Computed values

Within HSE, Cs4TeSSe4 (No. 8) is found to have an avg. distance from Cs to its 7 NNs of 3.751 Å.